First-principles data

CaFe5 (P6/mmm) | PET-OMat-S (machine-learned potential) (remark: without LO-TO splitting) | highest-frequency Γ mode without LO–TO splitting: 292 cm-1
CsAgBr2I (I4/mmm) | MACE-MPA-0 (machine-learned potential) (remark: without LO-TO splitting) | highest-frequency Γ mode without LO–TO splitting: 182 cm-1
TiMnInC (P63mc) | PBEsol (remark: without LO-TO splitting) | highest-frequency Γ mode without LO–TO splitting: 702 cm-1
AlHgY2 (P4/mmm) | PBEsol (remark: without LO-TO splitting) | highest-frequency Γ mode without LO–TO splitting: 234 cm-1
AsBiS3 (R3m) | rVV10 (remark: without LO-TO splitting) | highest-frequency Γ mode without LO–TO splitting: 278 cm-1
Lu2MgO6Si (R-3) | MACE-MPA-0 (machine-learned potential) (remark: without LO-TO splitting) | highest-frequency Γ mode without LO–TO splitting: 690 cm-1
BiS3Y4 (I4/mmm) | PBEsol (remark: without LO-TO splitting) | highest-frequency Γ mode without LO–TO splitting: 339 cm-1
Bi3IrMn (Cmmm) | MACE-MPA-0 (machine-learned potential) (remark: doubtful: it relaxed to a cell whose proportions differ from the given one's by over 8%; without LO-TO splitting) | highest-frequency Γ mode without LO–TO splitting: 228 cm-1
C16H6N4O4 (P2_1), at 1.5 GPa | HSE06+D3(BJ) (remark: without LO-TO splitting) | highest-frequency Γ mode without LO–TO splitting: 3327 cm-1
AgAu8Si2 (C2/m) | PET-OMAD-S (machine-learned potential) (remark: without LO-TO splitting) | highest-frequency Γ mode without LO–TO splitting: 329 cm-1
BeCd3SeTe3 (P3m1) | PET-OMat-S (machine-learned potential) (remark: without LO-TO splitting) | highest-frequency Γ mode without LO–TO splitting: 442 cm-1
silver antimony sulfide (P4mm) | MACE-MPA-0 (machine-learned potential) (remark: without LO-TO splitting) | highest-frequency Γ mode without LO–TO splitting: 317 cm-1
InPTe (C2/m) | rev-vdW-DF2 (remark: without LO-TO splitting) | highest-frequency Γ mode without LO–TO splitting: 330 cm-1
ScZr4TiSn4 (P4/m) | PBEsol (remark: without LO-TO splitting) | highest-frequency Γ mode without LO–TO splitting: 248 cm-1
Li3N (P6/mmm), +2% biaxial strain in the (0001) plane, other dimensions held | PBEsol (remark: without LO-TO splitting) | highest-frequency Γ mode without LO–TO splitting: 682 cm-1
C10H16N2O3Se4 (C2/c), on the lattice of C10H16N2O3S4 | rVV10 (remark: without LO-TO splitting) | highest-frequency Γ mode without LO–TO splitting: 3093 cm-1
C2Ti5V (Pm) | PET-OMat-S (machine-learned potential) (remark: without LO-TO splitting) | highest-frequency Γ mode without LO–TO splitting: 681 cm-1
Ca2Cr2O5 (P4/mmm) | PBEsol (remark: not the ground state; without LO-TO splitting) | highest-frequency Γ mode without LO–TO splitting: 629 cm-1
La3Ni2S6 (I4/mmm) | PET-MAD-S 1.6 (machine-learned potential) (remark: without LO-TO splitting) | highest-frequency Γ mode without LO–TO splitting: 298 cm-1
AgIn2NiPd2 (P3m1) | PBEsol (remark: without LO-TO splitting) | highest-frequency Γ mode without LO–TO splitting: 195 cm-1
VAg5Zn4 (P4/mmm) | PET-OMat-S (machine-learned potential) (remark: without LO-TO splitting) | highest-frequency Γ mode without LO–TO splitting: 209 cm-1
AgF6S16Sb (C2/c), at 1.5 GPa | r2SCAN+D3(BJ) (remark: without LO-TO splitting) | highest-frequency Γ mode without LO–TO splitting: 650 cm-1
CoRuZr4 (I422) | PET-OMat-S (machine-learned potential) (remark: without LO-TO splitting) | highest-frequency Γ mode without LO–TO splitting: 199 cm-1
CrF6Pb (Fm-3m) | MACE-MPA-0 (machine-learned potential) (remark: without LO-TO splitting) | highest-frequency Γ mode without LO–TO splitting: 460 cm-1
Ge4SSe2Te (P4mm) | PBEsol (remark: without LO-TO splitting) | highest-frequency Γ mode without LO–TO splitting: 247 cm-1
Al3Fe2 (P-3m1) | PBEsol (remark: not the ground state; without LO-TO splitting) | highest-frequency Γ mode without LO–TO splitting: 406 cm-1
Al3Co3MoTi (P-4m2) | PET-OMat-S (machine-learned potential) (remark: without LO-TO splitting) | highest-frequency Γ mode without LO–TO splitting: 422 cm-1
Co3Fe3Pt4 (P3m1) | EAM (force field) (remark: without LO-TO splitting) | highest-frequency Γ mode without LO–TO splitting: 310 cm-1
B2In2Ru3 (Cmmm) | PET-MAD-S 1.6 (machine-learned potential) (remark: without LO-TO splitting) | highest-frequency Γ mode without LO–TO splitting: 798 cm-1
CdZrN2 (I41/amd) | PBEsol (remark: without LO-TO splitting) | highest-frequency Γ mode without LO–TO splitting: 505 cm-1
Ir2Si3 (P-4c2) | MACE-MPA-0 (machine-learned potential) (remark: without LO-TO splitting) | highest-frequency Γ mode without LO–TO splitting: 440 cm-1
In2Pd5Sc (I4/mmm) | PET-OMat-S (machine-learned potential) (remark: without LO-TO splitting) | highest-frequency Γ mode without LO–TO splitting: 206 cm-1